First-principles data

Calculations on the Mo$_2$Sb$_3$(100) surface (space group C2/m) (film 11.8 angstroms in thickness) with DFT-PBEsol yield a surface energy of 0.73 J m-2.
Calculations on Sc substituting for La in LaAu5 (space group P6/mmm) (1 in 6) with MACE-MPA-0 (machine-learned potential) yield a ΔE$_{sub}$ of 1.05 eV.
Calculations on In$_2$GaSb$_3$ (space group P2$_1$) with PBEsol+D3 (remark: doubtful: the k-points may have missed a band edge, or a crossing of bands) yield a calculated highest occupied to lowest unoccupied eigenvalue gap of 0.039 eV.
With DFT-HSE06, we obtain for the (100) surface of KNaNbOF5 (space group P4/nmm) (6.0 Å film) a calculated lowest direct bandgap of 6.679 eV.